crystal	space group	system	theory	result
Mo15 Ta1	Pm-3m	+1.5% biaxial strain in the (001) plane, other dimensions held	DFT-HSE06	DOS within ~0.4 eV of E_F 0.452 states/eV per atom; average in-plane stress (tensile positive) 9.438 GPa
Co6 Nb1 Sc4 Ta1	I4/mmm	-	HSE12s	DOS within ~0.4 eV of E_F 0.440 states/eV per atom; spin polarization near the Fermi level 20.33 %; maximum local spin moment 1.876 μB
Mo2 V3 W6	C2/m	-	r2SCAN+rVV10	DOS within ~0.4 eV of E_F 0.488 states/eV per atom
RuS4	C2/c	-	rev-vdW-DF2	DOS within ~0.4 eV of E_F 0.673 states/eV per atom
Mg3Zr2TaZn3Sn3	P-1	P-1 order with 67% unlike pairs	DFT-HSE06	DOS within ~0.4 eV of E_F 0.355 states/eV per atom
Ba1 Lu1 O8 P2	P-3m1	+1% biaxial strain in the (0001) plane	DFT-HSE06	DOS within ~0.4 eV of E_F 0.675 states/eV per atom; energy relative to the unstrained structure 1.467 meV atom⁻¹; average in-plane stress (tensile positive) 1.403 GPa
Ca1 Cu4 P2	P42/mnm	-	DFT-r2SCAN	DOS within ~0.4 eV of E_F 0.180 states/eV per atom
As2 Li1 Pd1 Sr2	Pmmn	-	DFT-PBEsol	DOS within ~0.4 eV of E_F 0.348 states/eV per atom
Co11 Ni1 Ru2 Zn2	I4/mmm	+1% biaxial strain in the (001) plane	SOGGA11	DOS within ~0.4 eV of E_F 1.657 states/eV per atom; spin polarization near the Fermi level -22.66 %; maximum local spin moment 1.380 μB
Pt2 Sn1 Zr1	P42/mmc	-	DFT-HSE06	DOS within ~0.4 eV of E_F 0.424 states/eV per atom
Al5 Ge1 Mn6	Cmmm	-	DFT-r2SCAN	DOS within ~0.4 eV of E_F 0.674 states/eV per atom; spin polarization near the Fermi level -24.97 %; maximum local spin moment 2.849 μB
Ga3 In3 P1 Sb5	Pmm2	-3.6% biaxial strain in the (001) plane	TM	DOS within ~0.4 eV of E_F 0.356 states/eV per atom
As6 Cu6 Hf2 Ta1	P-31m	-	DFT-PBEsol	DOS within ~0.4 eV of E_F 0.359 states/eV per atom
Fe1 K1 O3	Pm-3m	spins parallel	DFT-r2SCAN	DOS within ~0.4 eV of E_F 0.358 states/eV per atom; spin polarization near the Fermi level -53.84 %; maximum local spin moment 2.853 μB
Sc3Ni2Cu	P-3m1	-1.6% biaxial strain in the (0001) plane	DFT-PBEsol	DOS within ~0.4 eV of E_F 0.705 states/eV per atom; energy relative to the unstrained structure 4.692 meV atom⁻¹; average in-plane stress (tensile positive) -3.156 GPa
Be2Ag4SiGeTe8	Amm2	-	LAK	DOS within ~0.4 eV of E_F 0.148 states/eV per atom
Al6 Fe5	Immm	+1% biaxial strain in the (010) plane, other dimensions held	DFT-PBEsol	DOS within ~0.4 eV of E_F 0.890 states/eV per atom; spin polarization near the Fermi level -40.55 %; maximum local spin moment 1.828 μB; average in-plane stress (tensile positive) 3.408 GPa
Se3 Sn5 Te4 Zn2	Imm2	-	r2SCAN-L	DOS within ~0.4 eV of E_F 0.194 states/eV per atom
HfZrCu2Ga2	P-6m2	P-6m2 order with 75% unlike pairs	DFT-r2SCAN	DOS within ~0.4 eV of E_F 0.468 states/eV per atom
Pd4Mg3Al	P4/mmm	P4/mmm order with 33% unlike pairs	AM05	DOS within ~0.4 eV of E_F 0.364 states/eV per atom
Cu1 Pd2 Sn1	Pmma	-	DFT-PBEsol	DOS within ~0.4 eV of E_F 0.443 states/eV per atom
Ir1 Pb1	Cmcm	-	DFT-HSE06	DOS within ~0.4 eV of E_F 0.361 states/eV per atom
As2 In6 N1 P1 Sb2	Cm	-	DFT-HSE06	DOS within ~0.4 eV of E_F 0.075 states/eV per atom
HfTiZr2Pt2Si6	Cm	-	DFT-r2SCAN	DOS within ~0.4 eV of E_F 0.487 states/eV per atom